{"formula": "fluorinated wurtzite ZnO(10-10), with 11.9 F per nm²", "case": "top Zn atom (originally bonded to 4 F and 1 O) carrying 2 CH3CN, 1.34 nm² cell", "xc": "r²SCAN+rVV10", "remark": "the surface is metastable, as it has a lower form", "Bader charge of the Zn atom [e]": 1.48, "total Bader charge of the ligands [e]": 0.18, "outward displacement of the Zn atom [Å]": 0.72, "length of the Zn atom's shortest bond to the surface [Å]": 1.93, "number of the Zn atom's remaining bonds to the surface": 3}
{"formula": "beta-Ga2O3", "sg": "C2/m", "case": "Zn_i center", "xc": "r2SCAN meta-GGA", "Bader charge of the Zn atom (defect charge +2) [e]": 1.30}
{"formula": "hexagonal La2O3", "case": "Zn_La center", "xc": "r2SCAN meta-GGA", "remark": "this charge state isn't settled", "Bader charge of the Zn atom (defect charge +2) [e]": 1.30}
{"formula": "GaN(11-20) clean surface", "case": "reaction Zn (adatom) + Ga (top layer) → Zn (top layer) + Ga (adatom) (incorporation of an adatom), surface cell area 1.14 nm²", "xc": "r²SCAN+rVV10", "Bader charge of the Zn atom (as an adatom) [e]": 0.32, "Bader charge of the Zn atom (in the top layer) [e]": 1.05}
{"formula": "rutile MgF2", "sg": "P42/mnm", "case": "Zn_Mg center", "xc": "r2SCAN meta-GGA", "Bader charge of the Zn atom (defect charge 0) [e]": 1.53, "Bader charge of the Zn atom (defect charge -2) [e]": 0.22}
{"formula": "clean AlAs(110)", "case": "neutral Zn atom on Al's site, 1.36 nm² cell", "xc": "r²SCAN+rVV10", "Bader charge of the Zn atom (in the top atomic layer) [e]": 0.54, "Bader charge of the Zn atom (in the second atomic layer) [e]": 0.58, "Bader charge of the Zn atom (in the third atomic layer) [e]": 0.58, "Bader charge of the Zn atom (in the fourth atomic layer) [e]": 0.59, "Bader charge of the Zn atom (in the sixth atomic layer) [e]": 0.59}
{"formula": "ZnF2(110) slab", "case": "top Zn atom (originally bonded to 5 F) carrying 2 CO, surface unit cell of 1.65 nm²", "xc": "r²SCAN+rVV10", "remark": "a state may be metastable", "Bader charge of the Zn atom [e]": 1.44, "total Bader charge of the ligands [e]": 0.14, "outward displacement of the Zn atom [Å]": 1.14, "length of the Zn atom's shortest bond to the surface [Å]": 1.98, "number of the Zn atom's remaining bonds to the surface": 4}
{"formula": "alpha-AlF3", "sg": "R-3c", "case": "Zn on Al's site", "xc": "r2SCAN meta-GGA", "Bader charge of the Zn atom (defect charge -1) [e]": 1.57}
{"formula": "zincblende CdS", "case": "Zn_i center", "xc": "r2SCAN meta-GGA", "Bader charge of the Zn atom (defect charge +2) [e]": 0.95}
{"formula": "As2Se3", "sg": "C2/m", "case": "Zn_As center, Wyckoff position 4i, 6-fold coordinated by Se, average bond length 2.68 Å", "xc": "r²SCAN+rVV10", "Bader charge of the Zn atom (defect charge -1) [e]": 0.82}
{"formula": "WO3", "sg": "P21/c", "case": "interstitial Zn", "xc": "r2SCAN meta-GGA", "Bader charge of the Zn atom (defect charge +2) [e]": 1.41}
{"formula": "cubic BAs", "sg": "F-43m", "case": "Zn on B's site", "xc": "r2SCAN meta-GGA", "Bader charge of the Zn atom (defect charge 0) [e]": 0.41, "Bader charge of the Zn atom (defect charge -1) [e]": 0.40}
{"formula": "YAl3N4", "sg": "Cm", "case": "Zn_Y center, chemically ordered alloy", "xc": "r2SCAN meta-GGA", "remark": "this charge state isn't settled", "Bader charge of the Zn atom (defect charge +2) [e]": 0.97}
{"formula": "Zn on Mo's site in free-standing monolayer 2H-MoS2", "xc": "HSE06 hybrid DFT", "remark": "such sites, shapes and spins missed their lab check", "Bader charge of the Zn atom (charge -1) [e]": 0.99, "distance from the Zn atom to its nearest neighbour, S (charge -2) [Å]": 2.48, "Bader charge of the Zn atom (charge -2) [e]": 1.02}
{"formula": "Si2CN4", "sg": "Aea2", "case": "Zn_i center", "xc": "r2SCAN meta-GGA", "remark": "this charge state isn't settled", "Bader charge of the Zn atom (defect charge -1) [e]": 0.82, "Bader charge of the Zn atom (defect charge -2) [e]": 0.87, "Bader charge of the Zn atom (defect charge -3) [e]": 0.86}
{"formula": "cuprite (Cu2O)", "case": "Zn_Cu center", "xc": "r2SCAN meta-GGA", "Bader charge of the Zn atom (defect charge +1) [e]": 0.99, "Bader charge of the Zn atom (defect charge 0) [e]": 0.76}
{"formula": "InP", "case": "Zn_i center", "xc": "r²SCAN+rVV10", "Bader charge of the Zn atom (defect charge +2) [e]": 0.72}
{"formula": "Mo-site Zn in free-standing 2H-MoSe2 single layer", "xc": "HSE06 hybrid DFT", "remark": "such sites, shapes and spins missed their lab check", "Bader charge of the Zn atom (charge -1) [e]": 0.88, "distance from the Zn atom to its nearest neighbour, Se (charge -2) [Å]": 2.59, "Bader charge of the Zn atom (charge -2) [e]": 0.89}
{"formula": "2H-WSe2", "sg": "P63/mmc", "case": "Zn_W center", "xc": "r²SCAN+rVV10", "Bader charge of the Zn atom (defect charge +1) [e]": 0.79}
{"formula": "m-ZrO2", "case": "Zn_i center", "xc": "r2SCAN meta-GGA", "Bader charge of the Zn atom (defect charge +2) [e]": 1.24, "Bader charge of the Zn atom (defect charge 0) [e]": 0.48}
{"formula": "alpha-GeSe", "sg": "Pnma", "case": "Zn_i center", "xc": "r²SCAN+rVV10", "Bader charge of the Zn atom (defect charge +2) [e]": 0.69, "Bader charge of the Zn atom (defect charge 0) [e]": 0.54}
{"formula": "HfSiO4", "sg": "I41/amd", "case": "interstitial Zn", "xc": "r2SCAN meta-GGA", "remark": "this charge state isn't settled", "Bader charge of the Zn atom (defect charge -4) [e]": 0.50}
{"formula": "ordered Ge0.25Si0.75", "sg": "P-4m2", "case": "Zn_i center, chemically ordered alloy", "xc": "r2SCAN meta-GGA", "remark": "may be far off, from a poor partition", "Bader charge of the Zn atom (defect charge +2) [e]": 0.59, "Bader charge of the Zn atom (defect charge +1) [e]": 0.37, "Bader charge of the Zn atom (defect charge 0) [e]": 0.16}
{"formula": "h-BN", "sg": "P6₃/mmc", "case": "substitutional zinc on the boron site", "xc": "r²SCAN+rVV10", "remark": "this charge state isn't settled", "Bader charge of the Zn atom (defect charge +1) [e]": 1.23}
{"formula": "(100) facet of δ-ZnCl2", "case": "top Zn atom (originally bonded to 4 Cl) carrying 1 Me2amd (the surface has 1 Cl fewer; Me2amd = N,N'-dimethylacetamidinate), surface unit cell of 1.82 nm²", "xc": "r²SCAN+rVV10", "Bader charge of the Zn atom [e]": 1.20, "total Bader charge of the ligands [e]": -0.46, "outward displacement of the Zn atom [Å]": 0.08, "length of the Zn atom's shortest bond to the surface [Å]": 2.26, "number of the Zn atom's remaining bonds to the surface": 3}
{"formula": "cubic Y2O3", "sg": "Ia-3", "case": "Zn_Y center, at the 24d position, 6 × O at ⟨d⟩ = 2.28 Å", "xc": "r2SCAN meta-GGA", "remark": "this charge state isn't settled", "Bader charge of the Zn atom (defect charge +3) [e]": 1.41}
{"formula": "HfZrO4", "sg": "P-1", "case": "Zn on Zr's site, an ordered alloy", "xc": "r2SCAN meta-GGA", "remark": "this charge state isn't settled", "Bader charge of the Zn atom (defect charge +2) [e]": 1.37, "Bader charge of the Zn atom (defect charge +1) [e]": 1.39}
{"formula": "Aurivillius-phase SrBi2Ta2O9", "sg": "Cmc21", "case": "Zn_Ta center", "xc": "r2SCAN meta-GGA", "remark": "this charge state isn't settled", "Bader charge of the Zn atom (defect charge +2) [e]": 1.40, "Bader charge of the Zn atom (defect charge +1) [e]": 1.40, "Bader charge of the Zn atom (defect charge 0) [e]": 1.40, "Bader charge of the Zn atom (defect charge -3) [e]": 1.41}
{"formula": "rutile (TiO2)", "case": "Zn_i center", "xc": "r2SCAN meta-GGA", "Bader charge of the Zn atom (defect charge +2) [e]": 1.32}